Calculated properties

Crystal  Space group  Case  Theory  Remark  Result
zinc-blende GaAs  F-43m  Zn on Ga's site next to a vacancy of As, net spin 1 μB at charge +1 and 0 μB at charge 0, in a metastable form at charge 0  HSE06  one charge is never the lowest (negative U)  transition level above valence band (+1/0) 0.08 eV; transition level below conduction band (+1/0) 1.26 eV
amorphous In-Ga oxide (In:Ga = 3:1)  -  O atom (neighbours Ga at 1.87 Å (which has 4 O), Ga at 1.94 Å (3 O), In at 2.21 Å (6 O); 3.27 Å from the defect) at an O vacancy (charge 0; the missing O was bonded to 2 In and 2 Ga; nearest metals Ga at 1.5 Å, Ga at 1.7 Å, In at 2.5 Å, In at 2.7 Å and In at 3.6 Å)  LAK with a full core hole on r2SCAN geometries  such values missed their lab check; a learned potential made the glass  shift of the onset of the O K-edge absorption (relative to the same atom without the defect) -0.27 eV; shift of the centroid of the O K-edge absorption (relative to the same atom without the defect) 0.06 eV